Compound; Symmetry; Case; Method; Remark; Result
Al1 Bi1 Cd1 Te1; R3m; temperature: 600, bands: hse06, carriers: electrons, doping: 19; r2SCAN's bands fitted to HSE06's (without spin-orbit coupling); -; Eg (HSE06) of the input bands 0.64 eV
Ce2FeRu3; R-3m; -; DFT-r2SCAN; -; total magnetic moment per atom 0.0 Bohr magnetons per atom
Al1 Ca1 Ga1 Se4; I-4; -; r2SCAN+rVV10; -; total magnetic moment per atom 0.0 Bohr magnetons per atom
AlB2-type ScB2; P6/mmm; -; r2SCAN, from the optical spectrum; -; plasma frequency of the conduction electrons 5.57 eV
Ba3 O9 Te2; R-3c; -; r2SCAN+rVV10; -; "theoretical density 6.43 g cm⁻³; ΔE vs. competing phases 6 meV/atom; E_coh 4.90 eV atom⁻¹"
hexagonal YSF; -; -; the Bethe-Salpeter equation for an X-ray absorption spectrum (on r2SCAN's bands); at one of F's 2 sites; BSE absorption cross-section at the first F K-edge peak 0.78 Mb
Hg1 Se4 Si1 Tl2; I-42m; gap: own, wavelength: 589, thickness: 500; r2SCAN with independent particles and r2SCANh's gap, where absorption reaches 1 per μm; 0.57 eV above the gap; absorption onset (α = 1 μm⁻¹) 2.21 eV
As1 P1 Si1 Zn1; I212121; -; DFT-r2SCAN; -; total magnetic moment per atom 0.0 Bohr magnetons per atom
Ge1 In2 Mg1 N4; I-42m; -; strained cells' stresses (r2SCAN+rVV10); -; longitudinal modulus used as AMSET input 244 GPa
AgCuZnSnTe4; I-4; -; HSE06+D3; -; "calculated Eg^dir 0.60 eV; bandgap calculated with spin–orbit coupling (SOC) 0.36 eV; theoretical density 6.21 g cm⁻³; ΔE vs. competing phases 38 meV/atom"
Ti6Ge5; Ibam; -; DFT-r2SCAN; -; "theoretical density 6.19 g cm⁻³; ΔE vs. competing phases 15 meV/atom; E_coh 5.02 eV atom⁻¹; D(EF) 0.85 per eV per atom"
Nd1 O1 Se1; Cmce; -; DFT-HSE06; 4f levels left out; "calculated Eg^dir 2.23 eV; bandgap calculated with spin–orbit coupling (SOC) 1.20 eV"
As1 Be1 P1 Sn1; Cc; -; r2SCAN, on the structure from r2SCANh; -; high-frequency dielectric constant calculated with r2SCAN 10.54
Os4 Pa1 Sc3; Im-3m; -; DFT-r2SCAN; -; formation enthalpy -0.5 eV atom⁻¹
As2 Ba1 La1 Pd2; P-3m1; -; linear response in r2SCAN; -; electron-phonon coupling constant λ 0.27
RuSeS; P213; -; DFT-r2SCAN; -; formation enthalpy -0.6 eV atom⁻¹
C1 O1 Sc4; Imma; -; isotropic Eliashberg theory in r2SCAN; -; isotropic Eliashberg Tc 0.1 K
As1 Ge1 Ir1; P21/c; (10-1)-oriented surface; DFT-r2SCAN; -; workfunction 4.9 eV
In5Bi3; I4/mcm; (110) surface; r2SCAN+rVV10; -; workfunction 4.0 eV
Gd2 Ge2 O7; P1; -; DFT-HSE06; -; calculated band gap Eg 5.2 eV
Al2 C1 Ti6; P-3m1; -; DFT-r2SCAN; the magnetic order is undecided; total magnetic moment per atom 0.0 Bohr magnetons per atom
Al4 Ni1 Zn1; P4/mmm; spin-orbit: if heavy; DFT-r2SCAN; -; "logarithmic average phonon frequency ω_log 24.8 meV; λ⟨ω²⟩ (r2SCAN, with any SOC correction) 249 meV²"
Mn1 O4 Sc2; Fd-3m; -; DFT-HSE06; -; "calculated Eg^dir 4.48 eV; theoretical density 4.03 g cm⁻³; ΔE vs. competing phases 1 meV/atom"
La2SiP; Cmcm; -; DFT-r2SCAN; -; formation enthalpy -1.3 eV atom⁻¹